DFT results

Compound	Space group	Case	Method	Result
ordered inverse spinel Zn₂SnO₄	P4₁22	substitutional titanium impurity at the zinc site (TiZn), Wyckoff 4a site, 6-fold coordinated by O, mean neighbour distance 2.13 Å	HSE06	d_min(Ti–O), q = +2 1.87 Å; displacement of Ti from the lattice site in charge state +2 0.06 Å; d_min(Ti–O), q = +1 2.02 Å; displacement of Ti from the lattice site in charge state +1 0.04 Å
ceria (CeO2)	Fm-3m	interstitial Ti	DD-RSH-CAM	d_min(Ti–O), q = +4 1.84 Å; d_min(Ti–O), q = +2 2.24 Å; d_min(Ti–O), q = +1 2.16 Å; d_min(Ti–O), q = 0 2.28 Å